amorphous InGaZnO<sub>4</sub> cooled from the melt at 3 K/ps, In atom (bonded to 5 O; 3.08 Å from the defect) at an O vacancy (charge +2; the missing O was bonded to 1 In, 2 Ga and 1 Zn; nearest metals In at 2.2 Å, Zn at 2.4 Å, Ga at 2.5 Å, Ga at 2.8 Å and In at 3.1 Å) by LAK on r2SCAN geometries (remark: such values missed their lab check, which had only other elements; a learned potential made the glass) -> quadrupole coupling C_Q of ¹¹⁵In -172 MHz
wurtzite Zn0.67Mg0.33O with Ti on 2.08% of the cation sites and compensating vacancies on 2.08% of the cation sites, stress-free, one quasi-random Zn30Mg16TiO48 cell by PBEsol (remark: not checked against measurements) -> electromechanical coupling kt² 12.6 %
gaseous Co(CO)2(NO)(PH3), name: dicarbonyl(nitrosyl)(phosphine)cobalt by ωB97M-V//ωB97X-D3(BJ) (remark: not checked against measurements; the double hybrid and the other functionals disagree; spin-contaminated) -> vertical electron affinity 0.24 eV
oxygen interstitial (O_i) in a-In-Ga-Zn-O with In:Ga:Zn = 2:3:1, at a site where it rests at charge 0 as a peroxide ion, with O bonded to Ga at 1.91 Å, In at 2.13 Å, and O bonded to Zn at 2.05 Å, In at 2.25 Å, In at 2.62 Å by r²SCAN (remark: a learned potential made the glass; not checked against measurements, and a related check on crystals missed; the RPA puts such levels lower in energy; one site in one model) -> transition level below conduction band (0/-2) 0.93 eV
amorphous In-Ga-Zn-O (In:Ga:Zn = 1:2:1), Ga atom (bonded to 4 O; to 5 O without the defect; 2.38 Å from the defect) at an O vacancy holding two H (charge +2; as one H on metal and a hydroxyl; the missing O was bonded to 1 In, 2 Ga and 1 Zn; nearest metals Zn at 1.8 Å, In at 2.0 Å, Ga at 2.4 Å, Ga at 2.8 Å and Ga at 3.2 Å) by r²SCAN (remark: not checked against measurements; a learned potential made the glass; includes a lasting rearrangement of the glass; without the cell's charged background, about 0.2 eV higher per unit of positive charge; with the core hole its sign may differ) -> initial-state Ga 1s binding-energy shift (relative to its element's mean in the defect-free film) 0.12 eV, initial-state Ga 1s binding-energy shift (relative to the same atom without the defect) 0.20 eV
gaseous TaEtCl3, name: trichloro(ethyl)tantalum by ωB97M-V//ωB97X-D3(BJ) (remark: not checked against measurements) -> vertical ionization energy 7.23 eV, adiabatic ionization energy (the cation is rearranged) 6.74 eV, vertical electron affinity 1.13 eV
Σ7 (321)[-111] symmetric tilt grain boundary in fcc Cu by PBEsol (remark: not checked against measurements) -> work of separation 2.94 J/m²
surface formed by adsorbing 0.9 Cl per nm² on clean NiSi(010) (Miller indices in the Pnma cell whose shortest axis is b), 1.13 nm² cell by r2SCAN+rVV10 (remark: the starting surface has a lower form) -> mean Bader charge before the modification (surface Si bonded to 1 Cl of the added atoms) 0.27 e, mean Bader charge after the modification (surface Si bonded to 1 Cl of the added atoms) 0.87 e, mean length of the intact back bonds to Ni, Si before the modification (surface Si bonded to 1 Cl of the added atoms) 2.349 Å, mean length of the intact back bonds to Ni, Si after the modification (surface Si bonded to 1 Cl of the added atoms) 2.396 Å